First-principles data

compound  symmetry  case  functional  remark  result
tetragonal O4PbTi  I41md  -  PBEsol+DMFT  -  largest lasting moment of a d shell in the paramagnet 0.033 μB; largest instantaneous moment of a d shell 1.135 μB
orthorhombic Ag2GeS3  Cmc21  Br_{S} (next to 1 Ge), 1 of 24 replaced  PBEsol  -  substitution energy 0.28 eV
tetragonal Ag2LaY3  P4/mmm  -  PBEsol  -  volume 26.2 Å³ per atom
cubic AlLa3O  Pm-3m  S_{O}, 1 of 8 replaced  r²SCAN+D3(BJ)  doubtful  substitution energy 3.30 eV